adsorbed layer of C atoms on Ir(100), simulation cell of 1.19 nm² in the surface plane; rev-vdW-DF2 (remark: the surface itself rearranges; lies above a mixture of thinner and denser layers in rev-vdW-DF2); Φ(θ = 8.4 nm⁻²) 5.57 eV; q_Bader per adsorbate (average, 8.4 nm⁻²) -0.56 e; Φ(θ = 11.8 nm⁻²) 5.29 eV; q_Bader per adsorbate (average, 11.8 nm⁻²) -0.55 e
an adlayer of SiH on Rh(100), 1.16 nm² cell; rev-vdW-DF2 (remark: lies above a mixture of thinner and denser layers in rev-vdW-DF2); Φ(θ = 2.6 nm⁻²) 5.25 eV; q_Bader per adsorbate (average, 2.6 nm⁻²) 0.69 e
TiSi2 (Fddd, orthorhombic), unsupported 0.87-nm-thick nanosheet with (111) faces, made, a < b < c setting, 14 atomic layers, Si-terminated on both faces with the cut 0.28 Å above the next Si layer, ordered O adlayer of 4.4 atoms/nm² on the top face; r2SCAN (remark: this method missed its lab check on elements' work functions; partly reconstructed from the ideal cut); mean work function φ (upper and lower surfaces) 5.09 eV